Calculated properties

According to DFT (PBEsol), RbAg2Cl3 (Immm) has a directionally averaged hole effective mass (harmonic mean) of 0.955 m_0, an arithmetic mean of the Voigt and Reuss shear moduli of 7.73 GPa, a polycrystalline Young's modulus (Hill) of 21.22 GPa, a VRH Poisson's ratio of 0.373 and a longitudinal wave velocity of the polycrystalline aggregate of 2.953 km s⁻¹.
According to DFT (PBEsol), cubic PPdY (F-43m) has a directionally averaged hole effective mass (harmonic mean) of 0.157 m_0, an arithmetic mean of the Voigt and Reuss shear moduli of 35.69 GPa, a polycrystalline Young's modulus (Hill) of 96.95 GPa, a single-crystal elastic constant C11 of 154.0 GPa and a single-crystal elastic constant C12 of 93.93 GPa.
According to r2SCAN meta-GGA, orthorhombic O3PtSr (Imma) has a directionally averaged hole effective mass (harmonic mean) of 1.663 m_0.
According to r2SCAN meta-GGA, monoclinic Au3NbS2SeTe (Cm) has a directionally averaged hole effective mass (harmonic mean) of 0.435 m_0, a highest zone-center phonon frequency of the computed cell of 377.9 cm-1 and an Au3NbSe3Te–Au3NbS3Te mixing energy (R3m endmembers as reference) of -1.359 meV atom⁻¹.
According to MGGAC, Ca2TlInBr5Cl (P1) (remark: doubtful) has a directionally averaged hole effective mass (harmonic mean) of 2.650 m_0.
According to DFT (PBEsol), monoclinic Ba2S3Sn (C2/c) has a directionally averaged hole effective mass (harmonic mean) of 0.709 m_0 and a highest zone-center phonon frequency of the computed cell of 222.6 cm-1.
At the r2SCAN meta-GGA level, monoclinic Cd2SSeTe2Zn2 (Pm) shows a directionally averaged hole effective mass (harmonic mean) of 0.241 m_0, a highest zone-center phonon frequency of the computed cell of 266.7 cm-1 and a Cd2Zn2STe3–Cd2Zn2SSe3 mixing energy (Amm2 endmembers as reference) of 15.63 meV atom⁻¹.
According to r2SCAN meta-GGA, rhombohedral AlInN4Sc2 (R3m) has a directionally averaged hole effective mass (harmonic mean) of 0.627 m_0.
According to TASK, tetragonal AgBO4Zn2 (I-42m) has a directionally averaged hole effective mass (harmonic mean) of 1.445 m_0.
According to N12, orthorhombic AgAsMgO4 (Cmcm) (remark: doubtful) has a directionally averaged hole effective mass (harmonic mean) of 2.464 m_0.
According to DFT (PBEsol), orthorhombic MgPb4S5 (Immm) has a directionally averaged hole effective mass (harmonic mean) of 0.279 m_0, an arithmetic mean of the Voigt and Reuss shear moduli of 30.17 GPa, a polycrystalline Young's modulus (Hill) of 77.71 GPa, a VRH Poisson's ratio of 0.288, a longitudinal wave velocity of the polycrystalline aggregate of 3.815 km s⁻¹ and a transverse sound velocity vt of the polycrystalline aggregate of 2.082 km s⁻¹.
At the r2SCAN meta-GGA level, monoclinic HfO3Sn (P21/m) shows a directionally averaged hole effective mass (harmonic mean) of 1.101 m_0.